First-principles data

formula, symmetry, functional, electron effective mass [electron masses]
rhombohedral Cd₃SnSeTe₃, #160, DFT (PBEsol), 0.20
rhombohedral Cs₄ZnAs₂, #166, DFT (PBEsol), 0.27
Na2AgBi, Cmcm, HSE06 hybrid DFT, 0.16
monoclinic N₄S₅, #4, TASK, 1.45